Computed values

Task: estimate the rev-vdW-DF2 result for SiH2I adsorbed on Si-terminated C54-TiSi2(111) precovered with 3.9 (Cp) per nm² (slab cell with a surface area of 1.82 nm²) (remark: the layer has a lower arrangement that the search missed).
Answer: nearest-neighbour distance from adsorbate Si to surface Si 2.28 Å, d(Si_ads–Ti_surf), shortest 2.85 Å, d(H_ads–Ti_surf), shortest 1.96 Å, longest intra-adsorbate Si-H bond length 1.60 Å and length of the Si–I bond in the adsorbed state 2.51 Å

Q: What does rev-vdW-DF2 give for SiH2Cl adsorbate on tetragonal MoSi2(112) (Si termination) precovered with C6H6 at 1.8 nm⁻² (slab cell with a surface area of 1.65 nm²)?
A: The nearest-neighbour distance from adsorbate Si to surface Si is 2.36 Å, the length of the Si–H bond in the adsorbed state is 1.50 Å and the length of the Si–Cl bond in the adsorbed state is 2.10 Å.